{"formula": "rhombohedral indium titanium sulfide InTi3S6", "sg": "#148", "xc": "r2SCAN", "V/N [Å3/atom]": 23}
{"formula": "monoclinic calcium yttrium technetium oxide Ca2YTcO6", "sg": "#14", "xc": "r2SCAN", "local magnetic moment on Tc [Bohr magnetons]": 1.14}